DFT results

the (11-20) trigonal Na2SrO2 surface [P-3m1, No. 164] (d_slab = 7.5 Å) was studied in DFT (LDA), where its ionization potential equals 3.5 eV.
the (110) orthorhombic PbClBr surface [Pnma, No. 62] (d_slab = 7.8 Å) was studied in DFT-PBEsol, where its ionization potential equals 6.7 eV.
Within revTPSS, the (11-20) rhombohedral AgF2H surface [R-3m, No. 166] (d_slab = 9.2 Å) is found to have an ionization potential of 5.7 eV.
The (100) surface of InGa3Al2P6 [C2] (11.7 Å film) was studied in DFT (r2SCAN), where its ionization potential equals 5.7 eV.
the (10-10) trigonal Ga3N2P surface [P31m, No. 157] (d_slab = 10.2 Å) was studied in GAM, where its ionization potential equals 5.6 eV.
the (100) tetragonal Zn3SSe2 surface [I-4m2, No. 119] (d_slab = 5.9 Å) was studied in DFT (r2SCAN), where its ionization potential equals 6.0 eV.
Within DFT (LDA), the (100) monoclinic Si2CGe surface [C2, No. 5] (d_slab = 17.2 Å) is found to have an ionization potential of 5.1 eV.
Within DFT-PBEsol, the (101) tetragonal BaIn2Te4 surface [P4/nbm, No. 125] (d_slab = 8.1 Å) is found to have an ionization potential of 5.2 eV.
Within TASK, the (100) tetragonal RbSrSb surface [P4/nmm, No. 129] (d_slab = 8.4 Å) is found to have an ionization potential of 3.0 eV.
Within PBEsol+D3, the (11-20) rhombohedral Ba2SeTe surface [R-3m, No. 166] (d_slab = 9.5 Å) is found to have an ionization potential of 3.8 eV.
Within vdW-DF3-opt1, the (100) orthorhombic In2Ga3As2Sb3 surface [Imm2, No. 44] (d_slab = 8.6 Å) is found to have an ionization potential of 4.7 eV.
the (010) orthorhombic BaZnO2 surface [Pna2_1, No. 33] (d_slab = 7.3 Å) was studied in r2SCAN+D3(BJ), where its ionization potential equals 4.2 eV.